First-principles data

According to DFT-PBE, monoclinic AlGa7SbP2As5 in Pm (remark: doubtful: it includes the strain energy of another functional's geometry) has a ΔH_mix relative to Ga7AlP3As5 (Pm) and Ga7AlSb3As5 (Pm) of 10.53 meV/atom.